DFT results

Compound  Case  Method  Remark  ⟨d⟩ of the stretching bonds [Å]
OH-terminated α-cristobalite SiO₂(101) with 4.9 single Si-OH groups per nm²  band of the antisymmetric Hf-Cl stretch of Cl bonded to Hf (the higher in wavenumber of 2 such; one mode per cell) at the reacting site after the step Hf-O-H* + HfCl4 → Hf-O-HfCl3* + HCl (earlier: HfCl4 binds at O-H and loses Cl as HCl, then H2O replaces the grafted group's Cl with OH, releasing HCl (three times)), cell area 1.6 nm²  rev-vdW-DF2  the product may have lower forms  2.333